When BaGaO(BO3) (Pccn) is calculated with DFT-r2SCAN, the V/N is 15.7 Å3/atom.
We ran DFT-r2SCAN on Mg3Ni2Y3 (C2/m) and found that its real part ε1 of the complex permittivity for 633 nm light is -2.7 and its imaginary part of the dielectric constant at a wavelength of 633 nm is 16.
When YAuO3 (P21/m) is calculated with DFT-r2SCAN, the n-type DOS effective mass is 2.0 m_e, the conduction band effective density of states Nc at 300 K is 7e+19 per cm³, the energy of the next conduction band above the lowest one is 1.37 eV, the effective hole mass is 1.7 m_e, the mh* (DOS) is 2.2 m_e and the effective density of states at the valence band edge at 300 K is 7.9e+19 per cm³.
When α-PTa3 is calculated with DFT-r2SCAN, the Fermi-level density of states is 0.50 per eV per atom.
When Rh2IrSn4 (C2/m) is calculated with DFT-r2SCAN, the elastic constant C44 is 46.0 GPa, the elastic constant C55 is 35.1 GPa, the elastic constant C66 is 61.5 GPa, the elastic constant C15 is -2.2 GPa, the elastic constant C25 is -9.3 GPa and the elastic constant C35 is 35.5 GPa.
We ran r2SCAN+rVV10 shifted to the HSE06 gap on Cl6HgNpTl2 (R3) and found that its n(E ⊥ c) at 589 nm is 1.93 and its refractive index n in the crystallographic c direction at λ = 589 nm is 2.01.
When AlLa2MnO6 (P4/mmm) is calculated with r2SCAN+U, the magnetization M is 0.00 μB per atom.
When La12MgAl3 (P4/mmm) is calculated with DFT-r2SCAN, the n(La 5d) per atom summed over filled states is 2.4, the La 5d-band center vs. EF (occupied states) is -1.03 eV, the n(La 4f) per atom summed over filled states is 0.1, the La 4f-band center vs. EF (occupied states) is -0.74 eV, the n(Al 3p) per atom summed over filled states is 2.1 and the Al 3p-band center vs. EF (occupied states) is -1.20 eV.